Calculations on tetragonal Ga$_4$SnSb$_2$Se(101) surface (I-42m) (terminated by a half-occupied layer of Se over Ga, from the bulk band edges) with HSE06 yield an electron affinity of 4.33 eV.
With HSE06, we obtain for the (061) facet of monoclinic Cs₃AlGe₂O₇ (C2/c, monoclinic) (terminated by half a plane of O over AlO (out of CsAlGe₂O₂), Cs, CsGe₂O (out of CsAlGe₂O₂), half a plane of O and CsO, from the bulk band edges) an electron affinity of 1.09 eV.
Calculations on orthorhombic La$_2$Zn$_2$O$_5$(010) surface (Pnma) (terminated by a half-occupied layer of O over Zn, from the bulk band edges) with HSE06 yield an electron affinity of 1.74 eV.
With HSE06, we obtain for half-Heusler ZrCoBi(100) surface (terminated by a half-occupied layer of Co over ZrBi, from the bulk band edges) an electron affinity of 2.84 eV.
With r²SCAN, we obtain for the (001) facet of orthorhombic Ba(AsF$_6$)(BF$_4$) (Pnma) (terminated by a half-occupied layer of F over 2 F, As, a half-occupied layer of F and 2 F, from the bulk band edges) an electron affinity of 3.48 eV.
Calculations on monoclinic BaTe$_2$F$_{10}$(40-1) surface (C2/c) (terminated by F (out of 3 F) over TeF (out of TeF$_2$), F (out of TeF$_2$), 2 F (out of 3 F) and Ba, from the bulk band edges) with r²SCAN+rVV10 yield an electron affinity of 2.00 eV.
With HSE06, we obtain for rhombohedral Sb$_2$SeS$_2$(0001) surface (R-3m) (terminated by S over Sb, from the bulk band edges) an electron affinity of 5.06 eV.
Calculations on the (010) surface of SrMg2NiF8 (Cmmm) (ending in F over F and SrMg2NiF4, from the bulk band edges) with r²SCAN+U yield an electron affinity of 2.59 eV.
Calculations on triclinic Ge$_7$Si$_9$(120) surface (P1) (terminated by Ge$_3$Si$_5$ over Ge$_4$Si$_4$, from the bulk band edges) with r²SCAN yield an electron affinity of 4.21 eV.
Calculations on rhombohedral Sr$_3$CoIrO$_6$(11-20) surface (R-3c) (terminated by 2 Sr over 2 O, from the bulk band edges) with r²SCAN yield an electron affinity of 1.96 eV.
With r²SCAN, we obtain for monoclinic CdZn$_2$S$_3$(33-1) surface (Cc) (terminated by CdZn$_2$S$_3$ over CdZn$_2$S$_3$, from the bulk band edges) an electron affinity of 4.13 eV.
With HSE06, we obtain for cubic LiSbF$_4$(210) surface (P2$_1$3) (terminated by F over Sb, from the bulk band edges) an electron affinity of 1.07 eV.
Calculations on orthorhombic Ca$_2$GeO$_4$(110) surface (Pnma) (terminated by GeO over 2 O and O, from the bulk band edges) with r²SCAN yield an electron affinity of 2.34 eV.
Calculations on hexagonal Y$_3$CuGeS$_7$(10-10) surface (P6$_3$) (terminated by a half-occupied layer of Cu over 2 S, from the bulk band edges) with HSE06 yield an electron affinity of 3.30 eV.
With r²SCAN, we obtain for the (110) surface of Mg2B24C (P-4n2) (ending in half a plane of B over 2 B, from the bulk band edges) an electron affinity of 3.81 eV.
Calculations on the (100) surface of CuNiCr2O8 (C2/m) (ending in O over O and Cr, from the bulk band edges) with HSE06 yield an electron affinity of 6.29 eV.